First-principles data

Formula & Space group & Method & Remark & Mixing energy relative to SnGe$_{5}$Si$_{2}$ and SnC$_{5}$Si$_{2}$ in the I$\bar{4}$ structure [meV/atom] \\
\hline
SnGe$_{2}$C$_{3}$Si$_{2}$ & P1 & DFT-r2SCAN & doubtful & 56.29 \\